- rhombohedral Al4C3: DFT-HSE06 computed bandgap 2.1 eV [experiment: band gap 3.0 eV (approximate value)]
- Hf2NiAs (P2_1/m): DFT-r2SCAN computed bandgap 0.0 eV
- BaCuTeF (P4/nmm): DFT-HSE06 computed bandgap 1.9 eV [experiment: band gap 2.3 eV (P4/nmm, 298 K, bulk)]
- cubic In2O3: DFT-HSE06 computed bandgap 2.6 eV [experiment: optical gap 3.75 eV (direct, undoped)]